HSE06 level and multiphonon plus radiative capture, with detailed balance run on impurity atom of carbon in the Al₉Ga₂₇N₃₆ lattice finished: DLTS peak temperature T_m = 503 K
HSE06 level and multiphonon plus radiative capture, with detailed balance run on impurity atom of mercury in the Al₁₆Ga₁₄In₆N₃₆ lattice finished: DLTS peak temperature T_m = 526 K
HSE06 level and multiphonon plus radiative capture, with detailed balance run on AlN with the Na–O pair defect finished: DLTS peak temperature T_m = 833 K
HSE06 level and multiphonon plus radiative capture, with detailed balance run on C in Al6Ga30N36 finished: DLTS peak temperature T_m = 475 K